Simulation summary

| Compound | Space group | System | Functional | Remark | Lowest principal value of the saddle's elastic dipole less the ground state's orientation average (positive if it expands the crystal) [eV] | Middle principal value of the saddle's elastic dipole less the ground state's orientation average (positive if it expands the crystal) [eV] | Highest principal value of the saddle's elastic dipole less the ground state's orientation average (positive if it expands the crystal) [eV] |
|---|---|---|---|---|---|---|---|
| anatase TiO2 | - | interstitial Pd (Pd_{i}) diffusion, path: the lowest for long-range travel, charge +2 | DFT-HSE06 | not checked against measurements | -3.8 | 4.5 | 10.5 |
| α-quartz GeO2 | P3121 | Fe migration by the interstitial mechanism, path: the lowest for long-range travel along one line, charge +2 | DFT-PBEsol | a rival form or path lies close; the supercell may bias an open shell's anisotropy; not checked against measurements | -1.2 | -0.5 | 4.7 |
| 4H-SiC | - | S–vacancy pair moving on the Si sublattice, path: the lowest for long-range travel within one plane, charge +1 | DFT-HSE06 | a rival form or path lies close; the supercell may bias an open shell's anisotropy; not checked against measurements | -1.2 | 5.4 | 30.6 |
| theta-Al2O3 | - | interstitial Pd (Pd_{i}) diffusion, path: the lowest for long-range travel along one line, charge 0 | DFT-r2SCAN | not checked against measurements | -2.9 | -1.8 | -0.4 |